r2SCAN meta-GGA predicts that intermetallic ZrMoZn4 [F-43m, cubic] has a resistivity at 300 K of 44 μΩ cm.

r2SCAN meta-GGA predicts that intermetallic IrPd2Al4 [Cmmm, orthorhombic] has a resistivity at 300 K of 11 μΩ cm.

r2SCAN meta-GGA predicts that intermetallic ScTiAuGa [P4mm, tetragonal] has a resistivity at 300 K of 41 μΩ cm.

DFT (PBEsol) gives VTa2Mo [P4/mmm] a resistivity at 300 K of 13 μΩ cm.